Computed values

CoPt4Cu3 [P1, #1] by DFT (PBEsol) → calculated electronic band gap 0.00 eV
(1 0 0) HfTaGe surface [I4/mmm, #139], 7.7 Å slab by WC (remark: doubtful: it includes the strain energy of another functional's geometry) → surface energy σ 2.53 J m⁻²
CuZn2P2O8 [P-1, #2] by BEEF-vdW (remark: doubtful) → m_e* 3.90 m_e
TiAgIn [P63/mmc, #194] by r2SCAN meta-GGA → cell parameter a 4.674 Å, c 5.900 Å, theoretical density 8.051 g/cm^3, mean NN distance 2.782 Å, minimum interatomic distance 2.698 Å
(1 0 0) Mn2Pd6Ag surface [C2/m, #12], 8.2 Å slab by HSE06 hybrid DFT (remark: not the ground state) → work function φ 4.29 eV
MnNb5Ge2 [P-4m2] by PET-OMat-S (machine-learned potential) → polycrystalline shear wave velocity 2.923 km/s, Debye temperature from elastic constants 383.4 K
Zr5Te6 [P-3m1], Sc substituting for Zr (site 4 of 4), 1 in 15 by r2SCAN meta-GGA → ΔE_sub -0.72 eV
TaBSe [R-3m, #166], nanosheet, layer number N = 1 by rVV10 → density of states within about 0.2 eV of the Fermi energy 0.225 states/eV per atom
Pd9AgZn2 [P4/mmm, #123] by r2SCAN meta-GGA → cell parameter a 3.918 Å, c 11.57 Å
Ra2YOsO6 [Fm-3m, #225], Cs-for-Ra substitution (Cs_{Ra}), sublattice concentration 1/8 by r²SCAN+D3(BJ)-ATM (remark: not the ground state) → total spin moment per cell 11 Bohr magnetons, highest spin moment of any atom 1.456 Bohr magnetons
Cd2HgSeTe2 [Cm], (010) surface, 9.0 Å film by r2SCAN meta-GGA → CBM depth below vacuum 4.07 eV
CsInVCl6 [P312], neutral Cl vacancy, 27-atom cell by WC (remark: not the ground state) → total spin moment per cell 8 Bohr magnetons, highest spin moment of any atom 2.385 Bohr magnetons